First-principles data

Formula; System; Theory; Remark; Result
amorphous oxide of In and Zn in the atomic ratio 1:1; O atom (neighbours Zn at 1.87 Å (which has 4 O), Zn at 1.95 Å (4 O), In at 2.03 Å (5 O)), defect-free, quenched sample 5, 1 eV broadening, energy scale calibrated to ZnO's measured peak; LAK with a full core hole on r2SCAN geometries; "not checked against measurements; a learned potential made the glass"; "O K-edge XAS peak cross-section (1st of 4 peaks) 0.83 Mb; peak absorption cross section at the oxygen K edge (2nd peak out of 4) 0.66 Mb; σ_peak (O K-edge XAS, peak 3 of 4) 0.55 Mb; cross section at the 4th of 4 maxima in the O K-edge XANES 0.43 Mb"
amorphous InGaZnO4 (cooled at 270 K/ps); "O atom (neighbours Ga at 1.98 Å (which has 5 O), In at 2.07 Å (4 O), In at 2.08 Å (5 O); 3.18 Å from the defect) at an O vacancy (charge +2; the missing O was bonded to 2 In, 1 Ga and 1 Zn; nearest metals In at 2.3 Å, Zn at 2.5 Å, In at 3.0 Å, Ga at 3.3 Å and Ga at 3.4 Å), 1 eV broadening, energy scale calibrated to ZnO's measured peak"; LAK with a full core hole on r2SCAN geometries; "not checked against measurements; a learned potential made the glass; includes a lasting rearrangement of the glass"; "O K-edge XAS peak cross-section (1st of 2 peaks) 0.99 Mb; peak absorption cross section at the oxygen K edge (2nd peak out of 2) 0.61 Mb"
a-In–Ga–Zn–O with cation ratio In:Ga:Zn = 1:1:2; O atom (neighbours Ga at 1.82 Å (which has 4 O), Zn at 1.93 Å (5 O), In at 2.21 Å (6 O)), defect-free, quenched sample 6, 1 eV broadening, energy scale calibrated to ZnO's measured peak; r2SCAN with a full core hole; "not checked against measurements; a learned potential made the glass"; "O K-edge XAS peak cross-section (1st of 2 peaks) 1.01 Mb; peak absorption cross section at the oxygen K edge (2nd peak out of 2) 0.88 Mb"
amorphous In-Zn oxide (In:Zn = 2:1); O atom (neighbours Zn at 1.96 Å (which has 4 O), In at 2.04 Å (5 O), In at 2.13 Å (6 O)), defect-free, quenched sample 6, 1 eV broadening, energy scale calibrated to ZnO's measured peak; LAK with a full core hole on r2SCAN geometries; "not checked against measurements; a learned potential made the glass"; "O K-edge XAS peak cross-section (1st of 3 peaks) 0.91 Mb; peak absorption cross section at the oxygen K edge (2nd peak out of 3) 0.94 Mb; σ_peak (O K-edge XAS, peak 3 of 3) 0.40 Mb"
amorphous In-Ga-Zn oxide (In:Ga:Zn = 2:1:3); O atom (neighbours In at 2.07 Å (which has 5 O), In at 2.16 Å (5 O), In at 2.21 Å (6 O), Zn at 2.37 Å (6 O)), defect-free, quenched sample 2, 1 eV broadening, energy scale calibrated to ZnO's measured peak; r2SCAN with half a core hole; "not checked against measurements; a learned potential made the glass"; "O K-edge XAS peak cross-section (1st of 3 peaks) 0.95 Mb; peak absorption cross section at the oxygen K edge (2nd peak out of 3) 1.17 Mb; σ_peak (O K-edge XAS, peak 3 of 3) 0.82 Mb"
a-In–Ga–Zn–O with cation ratio In:Ga:Zn = 2:3:1; O atom (neighbours Ga at 1.81 Å (which has 4 O), Ga at 1.97 Å (6 O), In at 2.16 Å (6 O)), defect-free, quenched sample 4, 1 eV broadening, energy scale calibrated to ZnO's measured peak; LAK with a full core hole on r2SCAN geometries; "not checked against measurements; a learned potential made the glass"; "O K-edge XAS peak cross-section (1st of 2 peaks) 0.93 Mb; peak absorption cross section at the oxygen K edge (2nd peak out of 2) 0.98 Mb"
amorphous oxide of In and Zn in the atomic ratio 1:2; O atom (neighbours Zn at 2.03 Å (which has 5 O), In at 2.14 Å (6 O), Zn at 2.15 Å (4 O), In at 2.19 Å (5 O)), defect-free, quenched sample 4, 1 eV broadening, energy scale calibrated to ZnO's measured peak; r2SCAN with half a core hole; "not checked against measurements; a learned potential made the glass"; "O K-edge XAS peak cross-section (1st of 3 peaks) 1.00 Mb; peak absorption cross section at the oxygen K edge (2nd peak out of 3) 1.02 Mb; σ_peak (O K-edge XAS, peak 3 of 3) 0.97 Mb"
amorphous oxide of Ga and Zn in the atomic ratio 2:1; O atom (neighbours Ga at 1.83 Å (which has 4 O), Zn at 1.93 Å (4 O), Ga at 2.10 Å (5 O)), defect-free, quenched sample 6, 1 eV broadening, energy scale calibrated to ZnO's measured peak; LAK with a full core hole on r2SCAN geometries; "not checked against measurements; a learned potential made the glass"; "O K-edge XAS peak cross-section (1st of 2 peaks) 0.95 Mb; peak absorption cross section at the oxygen K edge (2nd peak out of 2) 0.89 Mb"
amorphous oxide of In and Ga in the atomic ratio 2:1; O atom (neighbours Ga at 2.00 Å (which has 5 O), In at 2.09 Å (5 O), In at 2.16 Å (6 O), In at 2.44 Å (7 O)), defect-free, quenched sample 2, 1 eV broadening, energy scale calibrated to ZnO's measured peak; LAK with a full core hole on r2SCAN geometries; "not checked against measurements; a learned potential made the glass"; "O K-edge XAS peak cross-section (1st of 3 peaks) 0.97 Mb; peak absorption cross section at the oxygen K edge (2nd peak out of 3) 0.76 Mb; σ_peak (O K-edge XAS, peak 3 of 3) 0.37 Mb"
a-In–Ga–Zn–O with cation ratio In:Ga:Zn = 1:4:1; "O atom (of a hydroxyl; neighbours Ga at 1.85 Å (which has 4 O), In at 2.11 Å (5 O); H at 1.020 Å; 1.02 Å from the defect) at interstitial H (charge +1; as a hydroxyl; nearest metals In at 2.4 Å, Ga at 2.5 Å, Ga at 2.6 Å, Ga at 2.8 Å and Ga at 3.0 Å), 1 eV broadening, energy scale calibrated to ZnO's measured peak"; r2SCAN with half a core hole; "not checked against measurements; a learned potential made the glass"; "O K-edge XAS peak cross-section (1st of 3 peaks) 0.92 Mb; peak absorption cross section at the oxygen K edge (2nd peak out of 3) 1.42 Mb; σ_peak (O K-edge XAS, peak 3 of 3) 0.99 Mb"